[RPBE] Ru diffusion along the coincidence interface of Cu(111) with Si-terminated 3C-SiC(111), matched at 13:9 surface cells, rotated by 13.9°, SiC strained by -1.4% and -1.4% (remark: the same calculation in r2SCAN missed its lab check; an idealized interface): relative energy of substitutional Ru, referenced to the most stable Ru state there = 0.00 eV
[HSE06] 2H-MoSe2, Ba-on-Mo substitution (Ba_Mo), Δμi = 0 for all elements, relative to the elemental phases (remark: not converged with the cell's size; a hybrid suits this metal reservoir poorly; not checked against measurements): energy of formation for net charge 0 with the electron chemical potential at the VBM = 5.50 eV
[r²SCAN molecular dynamics] rearranged form of amorphous Si3N4 with F and NH, one impact of a neutral 35 eV Ar atom, incident along the normal, aimed at a point 0.1 Å from the middle of the widest gap between the top atoms, on a line that passes 0.24 Å from H 1.7 Å below the top and 0.37 Å from N 2.5 Å below the top, slab at 0 K, depths below the host's highest atom, negative above it (remark: the slab is thin for this impact; one trajectory, not a mean; a learned potential made the glass): projectile depth at 32.4 fs = 1.95 Å, projectile depth at 44.7 fs = 2.49 Å, projectile depth at 80.7 fs = 3.03 Å, projectile depth at 142.8 fs = 1.41 Å, projectile depth at 193.9 fs = -0.38 Å, projectile depth at 227.1 fs = -1.56 Å
[rev-vdW-DF2] bare Ru(0001), ordered monolayer of the phosphonic acid C10H6F17O3P (R-PO(OH)2 → RPO3H* + ½ H2, R = 1H,1H,2H,2H-perfluorodecyl), 2.65 molecules per nm², 1 per cell (remark: not checked against measurements): ΔE_rxn per molecule (vs uncoated surface + gas, negative if favourable) = -2.45 eV, monolayer formation energy per unit area from the uncoated surface and the gas (negative if favourable) = -6.5 eV/nm², work function Φ of the uncoated substrate = 5.35 eV
[rev-vdW-DF2] clean rutile TiO2(110) slab, ordered monolayer of the thiol C2H6S (R-SH → RS* + H*, R = ethyl, H* on a surface anion), 5.23 molecules/nm², 2 per cell (remark: this kind of calculation missed its lab check; sensitive to the slab's thickness; not every molecule is bonded to the surface; protons moved, so the layer isn't quite the equation's product): ML thickness (top atom of uncoated substrate to top atom of film, leaving out H) = 3.9 Å
[harmonic transition-state theory on rev-vdW-DF2] the reaction H2* → 2 H* on Al-terminated γ-TiAl(110) precovered with 7.3 I per nm², 1.37 nm² cell (remark: this method missed its lab check on clean surfaces' barriers; the surface itself rearranges; counts from the reactant's rearranged layer; the search may have missed a lower arrangement of the layer; may include a further rebuilding of the surface; the saddle is mainly another motion than the bond's breaking): common logarithm of the reaction probability per surface collision from the gas phase at 300 °C, layer blocking not included = -8.5
[r²SCAN+rVV10] AlN(10-10) passivated with one OH group on every outermost Al and one H atom on every outermost N, band of the rock of CH3 bonded to Si (mixed with the antisymmetric Si-C stretch of CH3 bonded to Si; the lower in wavenumber of 2 such; 2 modes per cell) at the reacting site after the step O-H* + SiMe3(NMe2) → O-SiMe3* + HNMe2, simulation cell of 0.9 nm² (remark: not checked against measurements; the product may have lower forms): infrared band strength per cell for out-of-plane polarisation = 1.1 km/mol
[LC-ωPBE-D3(BJ)/SMD//B3LYP-D4] the aqueous cleavage of the Si-O bond of Si(OH)3-OCH3 (a cluster model of deposited SiO2) by water (helped by H3PO4), 3 further explicit waters, etchant at 1 mol/L, associative path (remark: this method missed its lab check; in ωB97M-V/SMD it lies below a neighboring minimum, so is no barrier from that side): relative Gibbs energy of TS2 (Si-O cleavage and H transfer, 25 °C, separated reactants = 0) = 60.7 kJ/mol
[HSE06 (relaxed in HSE06) + transition-state theory with r²SCAN prefactors] interstitial H in amorphous In-Ga-Zn-O with an In:Ga:Zn atomic ratio of 2:2:1 (remark: a learned potential made the glass; the activation energy is too high, to judge by measurements): standard deviation across samples of the Arrhenius activation energy of defect diffusion, charge state +1, 100 to 400 °C = 0.14 eV
[r²SCAN+rVV10//rev-vdW-DF2] *Al(CH2CHCH2)Cl2 → *Al(CH2CHCH2)Cl + *Cl on NiAl(100) (Al-terminated) (remark: the same calculation in rev-vdW-DF2 missed its lab check): forward barrier Ea,fwd, referenced to the adsorbed reactant = 0.21 eV, energy of the activated complex relative to the reactant in the gas phase = -3.39 eV
[RPBE//r²SCAN+rVV10] F-covered Au(100) at a coverage of 23.8 F atoms/nm², starting from the clean surface, reaction HF(g) → F(surface) + 1/2 H2(g), cell area 1.34 nm² (remark: r2SCAN+rVV10 missed its lab check; a rebuilt layer, which a real surface needn't reach): mean differential reaction energy over the range from zero to this coverage = 1.35 eV
[optB88-vdW//rev-vdW-DF2] AlH(CH3)* on Al/Ir-terminated IrAl(110) precovered with 3.9 Al*/nm², A = 1.02 nm² (remark: the same calculation in rev-vdW-DF2 missed its lab check on clean surfaces; an adsorbed state may be short-lived; a bond is so stretched that an adsorbate may be little more than its pieces; the clean surface was searched harder than the layer): change in E_ads with respect to the pristine surface (positive = less strongly bound) = 1.02 eV
[r²SCAN + T-matrix and Boltzmann transport] diamond cubic Si (Fd-3m), substitutional I (I_Si), net charge +2, 1 unpaired e⁻, 1E20 defects/cc, free-carrier scattering omitted (remark: this method missed its lab check on dopants that give free carriers; leaves out scattering by the defect's spin or reorientation): κL at 200 K = 73.5 W m-1 K-1, κL at 400 K = 45.4 W m-1 K-1, κL at 600 K = 33.8 W m-1 K-1
[PBEsol] amorphous phase of Ti45Si30N25, formed by rapid cooling of the melt (remark: a learned potential made the glass): dens. = 4.27 g/cm3
[r²SCAN+rVV10] CoCp(CO)2 adsorbed on GaN(0001), with OH on three in four of the top Ga atoms and H2O on the rest, coverage 0.95 per nm², intact (remark: the slab has an unscreened polarization field; the surface is metastable, as it has a lower form): shortest H···O hydrogen-bond distance (surface O-H donor) = 2.25 Å, largest Δr(Co–C) upon adsorption = -0.041 Å, largest-magnitude change in C-C bond length on adsorption (signed) = -0.026 Å
[HSE06] ferroelectric orthorhombic HfO2, Lu-on-Hf substitution (Lu_Hf), charge +1, spin 1, about C1 symmetry, nucleus: O with 3 Hf at 2.13 to 2.27 Å and 1 O at 2.35 Å, 4.41 Å from the atom with the most spin (remark: a lower, rearranged state exists; the electron may be partly the host's own): a_iso(¹⁷O) = -26.7 MHz, A_dip(¹⁷O) (A∥ = A_iso + 2A_dip) = -43.3 MHz, ¹⁷O quadrupole coupling constant = -8.36 MHz, ηQ = 0.06, ∫(ρ↑ − ρ↓) dV over the atom's Voronoi cell = 0.551 electrons, s contribution to the site's PAW-sphere spin magnetisation = 0.011 electrons